Simulation summary

Calculations on Hf2Zr3In3 [Immm] with r²SCAN yield an ε″ (interband, 0.5 eV) of 63, an ε″ (interband, 0.75 eV) of 43, an ε″ (interband, 1 eV) of 37, an ε″ (interband, 1.25 eV) of 29, an ε″ (interband, 1.5 eV) of 27 and an ε″ (interband, 2 eV) of 21.

Calculations on intermetallic VCr$_{2}$ [I4/mmm] with r²SCAN yield a lightness in the CIE L*a*b* color space of 80, a colour parameter a* of -2, a color parameter b* of 0.00 and a CIELAB chroma C* of 2.

With r²SCAN, we obtain for OsSb$_{2}$ (osmium antimonide) [Pnnm] a compression modulus of 139 GPa.

With r²SCAN, we obtain for BaAl$_{2}$Si$_{2}$ (barium aluminum silicide) [I4/mmm] a free-carrier plasma frequency of 2.92 eV, a Fermi velocity v$_{F}$ (rms) of 6.33 ×10⁵ m/s, a product of resistivity and mean free path of 38.4 ×10⁻¹⁶ Ω m², a plasma frequency along the direction where it is lowest of 2.76 eV, a maximum plasma frequency of 3.00 eV and a best-axis ρλ of 37.1 ×10⁻¹⁶ Ω m².

With r²SCAN+rVV10, we obtain for C$_{8}$H$_{22}$Al$_{2}$F$_{2}$N$_{2}$O$_{8}$P$_{2}$ [P$\bar{1}$] an electric field gradient (EFG) V$_{zz}$ at nitrogen nuclei of 2.81 ×10²¹ V/m², an EFG asymmetry parameter η at the N site of 0.76, a N quadrupolar coupling magnitude of 1.39 MHz, a frequency of the uppermost N NQR line of 1.30 MHz, an electric field gradient (EFG) V$_{zz}$ at aluminum nuclei of -0.97 ×10²¹ V/m² and an EFG asymmetry parameter η at the Al site of 0.15.

Calculations on W2Mo5Cr [P2/m] with r²SCAN yield a NN W–Mo separation of 2.68 Å, a shortest Mo–Mo distance of 2.69 Å, a NN Mo–Cr separation of 2.70 Å and a NN W–Cr separation of 2.70 Å.

Calculations on La$_{3}$ONTe$_{2}$ [Pnma] with r²SCAN+rVV10 yield a computed minimum direct band gap of 1.69 eV and a computed band gap with SOC of 1.53 eV.

Calculations on intermetallic Ca$_{2}$LaNi$_{4}$Al$_{2}$ [C2/m] with r²SCAN yield a 46 component of the elastic stiffness tensor in Voigt notation of 6.9 GPa.

With r²SCAN+rVV10, we obtain for NpBr2Cl2 [Cmmm] an effective mass of electrons of 15.00 m_e.

With r²SCAN, we obtain for Y$_{2}$CuAs$_{2}$ (yttrium copper arsenide) [P6$_{3}$/mmc] an ε″ (interband, 0.5 eV) of 2.1, an ε″ (interband, 0.75 eV) of 1.8, an ε″ (interband, 1 eV) of 3.3, an ε″ (interband, 1.25 eV) of 8.5, an ε″ (interband, 1.5 eV) of 17 and an ε″ (interband, 2 eV) of 17.

Calculations on Hf$_{2}$ZrRh$_{4}$Si$_{4}$ (hafnium zirconium rhodium silicide) [Immm] with r²SCAN yield an absorption cross section per particle volume (C$_{abs}$/V) for a small sphere immersed in water, 400 to 700 nm of 13 μm²/μm³ and an absorption cross section per particle volume (C$_{abs}$/V) for a small sphere immersed in water, 700 to 1350 nm of 5.0 μm²/μm³.

Calculations on intermetallic Nb$_{2}$AuZn [P2$_{1}$/m] with r²SCAN yield an average volume per atom of 16.7 Å3/atom.

Calculations on TlGdSe$_{4}$ (thallium gadolinium selenide) [P4/nbm] with r²SCAN+rVV10 shifted to the HSE06 gap yield a RI at 589 nm (polarization ⊥ c) of 3.49 and a real part of the refractive index for E ∥ c at 589 nm of 3.02.

Calculations on Na$_{2}$B$_{2}$S$_{5}$ [Pnma] with r²SCAN yield an average Bader charge of Na of 0.88 e, an average Bader charge of B of 1.78 e and an average Bader charge of S of -1.06 e.

With r²SCAN, we obtain for Nb3Ir4Zn [P4/mmm] a Nb 4d projected DOS at the Fermi level (states/eV per Nb atom) of 1.06, an Ir 5d projected DOS at the Fermi level (states/eV per Ir atom) of 0.49 and a Zn 3d projected DOS at the Fermi level (states/eV per Zn atom) of 0.019.

With r²SCAN+U+rVV10, we obtain for KCuMnCl5 [C2/c] an energy above hull (E$_{hull}$) of 53 meV atom⁻¹ and a ρ$_{calc}$ of 2.83 g/cm³.